DFT results

According to optB86b-vdW on r²SCAN geometries, dissolved Os in RuTi (Pm-3m) (rich limits set by the pure elements or spontaneous vacancies, ignoring other compounds) (remark: the same calculation in r2SCAN missed its lab check; may not be converged with the cell's size; this route is in doubt) has an activation energy for Ti-vacancy-mediated diffusion at equilibrium under Ru-rich conditions, referenced to the most stable site of 5.88 eV and a Ti-rich equilibrium activation enthalpy of diffusion via V_Ti, with its most stable site as the zero of energy of 10.47 eV.

At the r²SCAN level, Bi impurity in Ti$_{2}$N (titanium nitride) (P4$_{2}$/mnm) (rich limits set by the pure elements or spontaneous vacancies, ignoring other compounds) (remark: this method missed its lab check; this route is in doubt) shows a Ti-rich equilibrium activation enthalpy of diffusion via V_Ti, with its most stable site as the zero of energy of 4.10 eV and an activation energy for Ti-vacancy-mediated diffusion at equilibrium under N-rich conditions, referenced to the most stable site of 1.90 eV.